GGA-PBEsol predicts that strontium titanium oxide (SrTiO<sub>3</sub>) [P4mm, No. 99] (using the BaTiO<sub>3</sub> cell parameters) has a ⟨d<sub>NN</sub>⟩ of 2.064 angstrom and an avg. NN distance at the Sr site (12 neighbors) of 2.834 angstrom.